DFT results

[ωB97X-D3(BJ)] gaseous GeH3(hmds)⁻, doublet, anion of: (bis(trimethylsilyl)amino)germane (remark: the ion is at best metastable): shortest Ge-H distance (center to ligand) = 1.563 Å, longest Ge-H distance (center to ligand) = 1.658 Å, Ge-N distance = 2.221 Å, smallest H-Ge-H angle = 98 degrees, largest H-Ge-H angle = 104 degrees, smallest H-Ge-N angle = 94 degrees